formula & space group & method & average electron effective mass [m_e] \\
\hline
Np₂RbSbS₈ & #8 & r2SCAN+rVV10 & 6.50 \\
NiMg₂Cl₆ & #12 & r2SCAN+U+rVV10 & 6.90 \\
Bi₂GeSe₄ & #166 & HSE06 + spin-orbit coupling & 0.17 \\
WMnBiO₆ & #9 & r2SCAN+U & 2.40 \\